NO adsorbed on Mo(110) precovered with 2.3 (Cp) per nm², 1.75 nm² cell
functional: rev-vdW-DF2
net Bader charge on the adsorbate: -1.44 e
work function change on adsorption: 0.20 eV
highest harmonic wavenumber of the adsorbate: 726 cm-1

amorphous In-Ga-O with In:Ga = 2:1, O atom (bonded to 3 In; 3.31 Å from the defect) at an O vacancy holding one H (charge -1; as H on metal; the missing O was bonded to 2 In and 1 Ga; nearest metals In at 1.6 Å, Ga at 1.8 Å, In at 2.2 Å, In at 3.5 Å and In at 3.5 Å)
functional: r2SCAN
remark: such values missed their lab check; a learned potential made the glass; it may ionize in a larger cell; metals trap two of the electrons, and in HSE06 such forms are almost never as stable as charge +1
quadrupole coupling C_Q of ¹⁷O: 3.18 MHz
field-gradient asymmetry η: 0.54

amorphous SiO2 with 4.1×10¹⁴ F atoms/cm², ligand transfer F* + AlCl3 → Cl* + AlFCl2, which hands Cl to a top Si atom (originally bonded to 3 O and 1 F), simulation cell with a 1.45 nm² cross-section parallel to the surface
functional: rev-vdW-DF2//r²SCAN+rVV10
remark: r2SCAN+rVV10 missed its lab check on barriers; a higher saddle may lie on the way; one patch of a glass that a learned potential made; the surface is metastable, as it has a lower form
activation barrier (from the adsorbed state): 0.99 eV
transition-state energy (relative to the separated reactants): 0.28 eV
reverse barrier (from the adsorbed products): 0.78 eV
overall barrier (largest rise from any state to a later one, desorption included): 0.99 eV

one H trapped in an O vacancy in amorphous SnO2, averaged over 3 sites surrounded by 2 Sn
functional: HSE06
remark: a learned potential made the glass; not checked against measurements; leaves out levels buried in the valence band; some of its traps are shallow in r2SCAN, and may ionise in a larger cell
filled Kohn-Sham defect level relative to the conduction band minimum (charge -1): -0.80 eV

Al2O3 on (0001) Al0.25Ga0.75N, Al atom (bonded to 4 O at 1.79 to 1.94 Å and 1 Al at 2.46 Å; 1.5 Å from the defect's centre; 2.4 Å into the amorphous Al2O3 from the interface at the Ga face (0001) of Al0.25Ga0.75N) at an O vacancy (charge 0; 2.7 Å into the amorphous Al2O3 from the interface at the Ga face (0001) of Al0.25Ga0.75N) in a stack
functional: PBEsol ΔSCF on HSE06 geometries
remark: atoms' shifts narrowly missed their lab check; one small model of the interface; the glass has partly ordered; atoms move off their sites; the frozen core made Al's shifts 12% off in test molecules; includes this model's interface dipole
core-level Al 2p binding-energy shift (relative to the mean line inside the Al0.25Ga0.75N without the defect): -0.08 eV
initial-state part of the Al 2p shift (relative to the mean line inside the Al0.25Ga0.75N without the defect): -0.23 eV
final-state (screening) part of the Al 2p shift (relative to the mean line inside the Al0.25Ga0.75N without the defect): 0.15 eV

supported Pt_3 cluster on bare TiC(100), most favorable adsorption geometry found, cluster unreacted with the surface
functional: r²SCAN+rVV10
remark: this method missed its lab check
binding energy per atom against isolated adatoms (positive if bound): 0.47 eV
energy to detach one atom as an isolated adatom: 0.84 eV
energy per atom relative to the bulk metal: 0.79 eV
binding energy per atom against free atoms (positive if bound): 5.32 eV

solid Co(C15H23Si2)(cod) (C15H23Si2 has SMILES C[Si](C)(C)c1cc([Si](C)(C)C)[c-]2ccccc12), crystal of discrete molecules packed in P21/c, 4 f.u. in the primitive cell
functional: rev-vdW-DF2
density: 1.304 g/cm³
lattice constant along the unique axis: 13.464 Å

a-HfO2 between two TaN(001) contacts (4.8 extra O/nm²), N atom (bonded to 5 Ta at 2.11 to 2.34 Å and 1 Hf at 2.51 Å; 3.0 Å from the defect's centre; 0.4 Å outside the electrode's outer plane) at H on O's site (1.9 Å into the amorphous HfO2 from the electrode's outer plane) in a stack
functional: LAK ΔSCF on r²SCAN geometries
remark: atoms' shifts narrowly missed their lab check; one small model of the interface; the stack has a lower, rebuilt form; includes a wider rearrangement of the stack; atoms move off their sites
core-level N 1s binding energy (from the Fermi level, calibrated to one measured line): 397.71 eV
core-level N 1s binding-energy shift (relative to the mean line inside the electrode without the defect): -0.26 eV

wurtzite GaN, O_{N}–Va_{N} pair, charge +1, spin 1/2, about Cs symmetry, nucleus: Ga with 2 N at 1.96 Å and 1 O at 2.10 Å, with the most spin
functional: DD-PBE0 on HSE06 geometries
quadrupole coupling eQVzz/h of ⁶⁹Ga: 48.3 MHz
net spin on the atom (in its Voronoi cell): 0.216 electrons

Ru(Me-amd)2(CO)2 adsorbed on Ru(10-15) precovered with 11.8 H per nm², 1.69 nm² cell, Me-amd: N,N'-dimethylacetamidinate
functional: rev-vdW-DF2
remark: an adsorbed state may be short-lived
net Bader charge on the adsorbate: -1.09 e
work function change on adsorption: -1.37 eV
highest harmonic wavenumber of the adsorbate: 3071 cm-1

Ti2CN in I41/amd, No. 141, fluorine trapped by the carbon vacancy, F coordinated to 6 Ti, one N atom shifted from its own site onto the C sublattice
functional: r2SCAN
remark: rough, from a coarse k-mesh
relaxation volume: 3.3 Å³

unpassivated Ge(100) reconstructed into asymmetric dimers with p(2×2) periodicity, band of the antisymmetric N-C stretch of CH3 bonded to N (one mode per cell) at the reacting site after the step SiMe3(NMe2) → SiMe3* + NMe2*, cell covering 1.3 square nanometres
functional: r²SCAN+rVV10
remark: not checked against measurements; the product may have lower forms
infrared intensity (per cell, field normal to the surface): 2.3 km/mol

gaseous CuClBr, name: bromochlorocopper
functional: binary-encounter-Bethe (BEB) theory on G0W0 levels//ωB97X-D3(BJ)
remark: not checked against measurements
total electron-impact ionization cross section at 100 eV: 9.98 Å²
total electron-impact ionization cross section at 200 eV: 8.37 Å²
total electron-impact ionization cross section at 500 eV: 5.30 Å²
total electron-impact ionization cross section at 1000 eV: 3.35 Å²

single antimony adatom at a close-packed step of Pt(100)
functional: r²SCAN+rVV10
remark: the program warned about an electronic state
distance to the nearest Pt atom (at the step's foot): 2.65 Å
Bader charge (at the step's foot): 0.81 e
magnitude of its Hirshfeld spin moment (at the step's foot): 0.00 μB

Ga7AlAs8 in F-43m, interstitial Ru, an ordered alloy, with the pure elements as reservoirs
functional: HSE06
remark: a lower state may be missing; a hybrid suits this metal reservoir poorly; not checked against measurements
formation energy with Fermi level in mid gap: 2.29 eV
most stable charge with Fermi level in mid gap: 0.00 e
formation energy with Fermi level at valence band top (charge +2): 1.43 eV
formation energy with Fermi level at valence band top (charge +1): 1.65 eV
formation energy with Fermi level at valence band top (charge 0): 2.29 eV

uncovered (111) face of copper, Cl atom (bonded to C, and to Cu of the surface; one of 2 alike) of intact adsorbed CCl4, coverage = 1.14/nm2
functional: r²SCAN+rVV10
remark: at best metastable, as a reacted form is lower
bond length Cl-C: 1.80 Å
bond length Cl-Cu (to the surface): 2.64 Å
height above the adsorbate-free surface's top heavy atom: 2.6 Å

P on C's site near the interface of SiO2 on the polar faces of 4H-SiC, 1.2 Å into the 4H-SiC from interface 1, the Si face, (0001), of 4H-SiC against SiO2, at a site bonded to 4 Si
functional: HSE06
remark: one site in one model; one charge is only metastable; includes a wider rearrangement of the stack; its depth differs with its charge; this method missed its lab check; includes rebonding
mass-weighted displacement ΔQ between the charge states (+1/-1): 10.5 amu^½ Å

initially bare HfN(100), after adsorbing 4.9 F per nm², 0.81 nm² cell
functional: r²SCAN+rVV10
remark: r2SCAN+rVV10's magnetism here may be an artefact
mean Bader charge before the modification (surface Hf bonded to 1 F of the added atoms): 2.04 e
mean Bader charge after the modification (surface Hf bonded to 1 F of the added atoms): 2.40 e
mean length of the intact back bonds to N before the modification (surface Hf bonded to 1 F of the added atoms): 2.238 Å
mean length of the intact back bonds to N after the modification (surface Hf bonded to 1 F of the added atoms): 2.292 Å

monoclinic HfO2 in P21/c, Sn on Hf's site next to Y on Hf's site, in its lowest form at each charge
functional: HSE06
remark: the supercell may bias an open shell's anisotropy; not checked against measurements
slope of the formation energy with tensile biaxial strain in the (001) plane (charge +1, Fermi level at the valence band top): -87 meV/%
slope of the formation energy with tensile strain under uniaxial stress along [100] (charge +1, Fermi level at the valence band top): -25 meV/%

a bilayer of GaSe-type GaInSe2 (Se-Ga-In-Se from the bottom) on SnSe2 in AbC BaaB stacking, sites lettered from the bottom, anions in capitals, strained to a common lattice
functional: LDA
remark: not checked against measurements
valence band maximum relative to the vacuum above: -6.078 eV
conduction band minimum relative to the vacuum above: -5.754 eV

tetragonal TiSrO3, Na_{Sr}, charge -1, atom: O with 2 Ti at 1.92 to 1.95 Å, 1 Na at 2.71 Å and 3 Sr at 2.73 to 2.84 Å, 2.7 Å from the defect
functional: r²SCAN ΔSCF
remark: such values missed their lab check
core-level O 1s binding-energy shift (relative to the same site in the perfect crystal): 0.03 eV
core-level O 1s binding-energy shift (relative to the mean over O's sites in the perfect crystal): 0.03 eV
initial-state part of the O 1s shift (relative to the same site in the perfect crystal): 0.06 eV
final-state (screening) part of the O 1s shift (relative to the same site in the perfect crystal): -0.03 eV

gas-phase reaction W(CH3)4(OH)2 + H2O → W(CH3)3(OH)3 + CH4
functional: CCSD(T)//ωB97X-D3(BJ)
remark: the same calculation in ωB97M-V missed its lab check on transition metals' reaction enthalpies
reaction enthalpy at 298 K: -117.1 kJ/mol

amorphous In-Ga-Zn oxide (In:Ga:Zn = 10:1:1), Ga atom (with a share of the trapped electrons; neighbours O at 1.84, 1.88 and 1.91 Å; nearest metal In at 2.86 Å; 1.61 Å from the defect) at an O vacancy with one H 2.7 Å away (charge -1; as H on metal; the missing O was bonded to 3 In; the metals nearest to the vacant site are Ga at 1.6 Å, In at 2.1 Å, In at 2.1 Å, In at 2.2 Å and In at 3.9 Å)
functional: r2SCAN
remark: a learned potential made the glass; it may ionize in a larger cell; metals trap two of the electrons, and in HSE06 such forms are almost never as stable as charge +1
gain of s electrons in the atom's sphere (relative to the same atom without the defect): 0.07

regular Si-O bond near the interface of amorphous SiO2 on β-Ga2O3(-201), 1.7 Å into the amorphous SiO2 from interface 1, total charge 0, reaction: Si-O + H2O → Si-OH + H-O
functional: r²SCAN+rVV10 + transition-state theory with a kT/h prefactor
remark: one path at one site in one model; the bonds that change differ from those named; not checked against measurements
log10 of the zero-point-corrected reverse rate per second (at 125 °C): -2.0
log10 of the zero-point-corrected reverse rate per second (at 400 °C): 4.3

amorphous In-Ga-O with In:Ga = 1:5, Ga atom (bonded to 4 O; to 5 O without the defect; 2.77 Å from the defect) at interstitial H (charge +1; as a hydroxyl; nearest metals Ga at 2.3 Å, Ga at 2.6 Å, Ga at 2.8 Å, Ga at 2.8 Å and Ga at 2.8 Å)
functional: r2SCAN
remark: such values missed their lab check; a learned potential made the glass
quadrupole coupling C_Q of ⁷¹Ga: 11.9 MHz
field-gradient asymmetry η: 0.88

Si(100)-(2×1), with one OH and one H on each dimer, and every OH on the same side of the row, Hf atom (in C16H41HfN4; bonded to 4 N, and to O of the surface) of reacted Hf(NEt2)4 (turned into C16H41HfN4 (with H from the slab, on O)), coverage 0.42 per nm²
functional: HSE06 ΔSCF on r²SCAN+rVV10 geometries
remark: its lab check passed, but had no case like this; the surface is metastable, as it has a lower form; its calibration, in a metal, may not carry over; other products may be lower; less sure for a transition metal in a compound
core-level Hf 4f7/2 binding energy (from the vacuum level of the adsorbate-free surface, calibrated to one measured line): 20.17 eV

initially bare Nb(110), after adsorbing 3.3 F per nm², reaction HF(g) → F(surface) + 1/2 H2(g), 0.92 nm² cell
functional: rev-vdW-DF2//r²SCAN+rVV10
remark: r2SCAN+rVV10 missed its lab check
mean reaction energy (from zero up to this coverage): -2.06 eV

O-site Cl in amorphous In-Zn mixed oxide ([In]:[Zn] = 1:3), O site, d(O–Zn) = 1.95, 1.98, 2.01 Å and d(O–In) = 2.22 Å in the defect-free cell
functional: HISS
remark: a learned potential made the glass; not checked against measurements; one site in one model
Fermi level, counted upwards from the conduction band minimum, at which the ion takes two electrons and parts into a neutral O vacancy and a distant ion (charge +1): 0.68 eV

amorphous In-Ga oxide (In:Ga = 3:1), O atom (neighbours In at 2.12 Å (which has 5 O), In at 2.21 Å (5 O), In at 2.21 Å (6 O), In at 2.23 Å (6 O); 2.67 Å from the defect) at an O vacancy (charge 0; the missing O was bonded to 4 In; nearest metals In at 1.8 Å, In at 2.0 Å, In at 2.4 Å, In at 2.6 Å and In at 3.3 Å)
functional: r²SCAN with a full core hole
remark: such values missed their lab check; a learned potential made the glass; it may ionize in a larger cell
shift of the onset of the O K-edge absorption (relative to the same atom without the defect): -0.34 eV
shift of the centroid of the O K-edge absorption (relative to the same atom without the defect): 0.01 eV

amorphous In-Ga-Zn-O (In:Ga:Zn = 1:4:1), O atom (bonded to 2 Ga and 1 Zn; 2.85 Å from the defect) at an O vacancy with one H 3.1 Å away (charge -1; as H on metal; the missing O was bonded to 3 Ga; the metals nearest to the vacant site are Ga at 1.6 Å, Ga at 2.3 Å, Ga at 2.6 Å, Ga at 3.0 Å and Zn at 3.2 Å)
functional: LAK on r²SCAN geometries
remark: such values missed their lab check; a learned potential made the glass; it may ionize in a larger cell; metals trap two of the electrons, and in HSE06 such forms are almost never as stable as charge +1; includes a lasting rearrangement of the glass
quadrupole coupling C_Q of ¹⁷O: 5.51 MHz

gaseous CF3CF=CH2, name: 2,3,3,3-tetrafluoropropene
functional: G0W0@ωB97X-D3(BJ)//ωB97X-D3(BJ)
binding energy of occupied level 7 (counted from the highest, with levels of like energy grouped): 16.9 eV
binding energy of occupied level 8 (counted from the highest, with levels of like energy grouped): 17.1 eV
binding energy of occupied level 9 (counted from the highest, with levels of like energy grouped): 17.5 eV
binding energy of occupied level 10 (counted from the highest, with levels of like energy grouped): 17.7 eV

ZrHfO4 in Pc, No. 7, C_{O}–Ta_{Hf} pair, polar orthorhombic phase, Hf and Zr in alternate (001) planes, charge 0, spin 1/2, on the O site with 2 Hf and 1 Zr at a mean 2.11 Å, about C1 symmetry, nucleus: Ta with 1 C at 1.97 Å and 6 O at 2.04 to 2.26 Å, part of the defect, 1.97 Å from the atom with the most spin
functional: HSE06
remark: transition-metal guests' couplings missed their lab check; this charge is never the stable one; much of the isotropic part may be the PAW potential's error; the PAW potential made test molecules' isotropic parts too large; the orbital term is left out, and may be large; the isotropic part lacks core polarization; in a test radical the isotropic part was over 25% off the all-electron value
principal ¹⁸¹Ta hyperfine value (smallest in size): -65.4 MHz
principal ¹⁸¹Ta hyperfine value (middle in size): -66.9 MHz
principal ¹⁸¹Ta hyperfine value (largest in size): -99.2 MHz